Computed values

1. CoSbP (P21/c, no. 14): HSE crystal density 7.404 g/cm^3, ⟨d_NN⟩ 2.306 Å, a-axis length 5.973 Å, lattice parameter b 5.911 Å, lattice parameter c 5.979 Å, angle β between the conventional lattice vectors a and c 115.9 °
2. Ti2Mn2Co2SnGe (P-4m2, no. 115): HSE crystal density 8.418 g/cm^3, ⟨d_NN⟩ 2.529 Å, avg. distance from Ge to its 8 NNs 2.513 Å, avg. distance from Sn to its 8 NNs 2.579 Å